Task: estimate the HSE06+D3 result for C8H10BrNO in P-1, #2.
Answer: computed minimum direct band gap 3.807 eV

Task: estimate the HSE result for ScPO4 in P6222, #180.
Answer: density 2.180 g/cc, avg. NN distance rNN 1.598 angstrom, unit cell dimension a 5.493 angstrom, cell parameter along the c axis 12.24 angstrom and ⟨d⟩ from the Sc site to its 4 NNs 1.959 angstrom
In the lab, ScPO4 (tetragonal, I41/amd) shows a density of 3.7 g/cm³.

Q: What does r2SCANh give for Sn3O4 in Pbam, #55?
A: The computed minimum direct band gap is 1.837 eV.

Task: estimate the HSE result for Cu2ZnGeS3Te in Cm, #8 (P1 chemical order, 50% hetero-pairs).
Answer: computed energy band gap 1.17 eV

Task: estimate the PBEsol+DMFT result for FeZn6 in Fm-3m, #225 (+3% biaxial strain parallel to (111)).
Answer: max. long-lived d moment (PM state) 0.551 μ_B, largest equal-time local magnetic moment of any d shell 1.767 μ_B and quasiparticle mass enhancement 1.444

Q: What does HSE12s+SOC give for HfNb2N in P4/nmm, #129?
A: The computed energy band gap is 0.00 eV.

Task: estimate the GGA-PBEsol result for TaNbCN in R-3m, #166 (+3.6% axial strain in the [0001] direction).
Answer: electronic DOS in a window of about ±0.2 eV centered on the Fermi energy 0.310 states/eV per atom, strain-induced change in total energy 16.63 meV atom⁻¹ and uniaxial stress σ (positive in tension) 13.86 GPa

Task: estimate the WC result for CsCrSe2 in R-3m, #166.
Answer: net magnetization 0.75 μ_B/atom

Task: estimate the SCAN+rVV10 result for ordered Ba0.5Sr0.25Ca0.25S in P2/m, #10.
Answer: mean atomic volume 28.7 A^3/atom

Task: estimate the GGA-PBEsol result for chalcopyrite AgGaTe2 (+1% biaxial strain parallel to (001)).
Answer: strain-induced change in total energy 0.876 meV atom⁻¹ and average in-plane stress (tensile positive) 0.507 GPa

Q: What does WC give for RbAg3Br6 in Cmmm, #65?
A: The computed energy band gap is 0.00 eV.

Q: What does PET-OMat-S (machine-learned potential) give for Mn2RuAuSb2 in P-4m2, #115 (+2% axial strain in the [110] direction)?
A: The strain-induced change in total energy is 1.624 meV atom⁻¹ and the uniaxial stress σ (positive in tension) is 1.279 GPa.

Task: estimate the PET-OMAD-S (machine-learned potential) result for Sr2Pt3LiAs4 in P-4m2, #115.
Answer: mean atomic volume 19.6 A^3/atom

Task: estimate the r2SCAN+rVV10 result for Ni4InSn2Sb in Pmm2.
Answer: ΔEf -0.12 eV atom⁻¹

Task: estimate the GGA-PBEsol result for Na2CdSTe in P3m1, #156.
Answer: lowest Γ-point phonon frequency excluding acoustic modes (imaginary reported as negative) 75.85 cm⁻¹

Q: What does r²SCAN give for Sr2SnO4 in P42/ncm, #138 (+3.6% (001) biaxial strain, out-of-plane dimension fixed)?
A: The strain-induced change in total energy is 27.22 meV atom⁻¹ and the average in-plane stress (tensile positive) is 7.694 GPa.